Calculations on the (Ta_Hf–Hᵢ) defect complex in baddeleyite-type hafnia (net spin moment: 0 μB for charge 0, 1 μB for charge -1) with DFT-HSE06 (remark: such values missed their lab check) yield an energy released on relaxing charge state 0 from the equilibrium geometry of charge state -1 to its own of 0.90 eV, a Huang-Rhys parameter for charge state 0, from the relaxed geometry of charge state -1 of 19, an effective phonon energy at charge 0, 0/-1 configuration coordinate of 41 meV, an energy released on relaxing charge state -1 from the equilibrium geometry of charge state 0 to its own of 0.85 eV, a Huang-Rhys parameter for charge state -1, from the relaxed geometry of charge state 0 of 18 and an effective phonon energy at charge -1, 0/-1 configuration coordinate of 40 meV.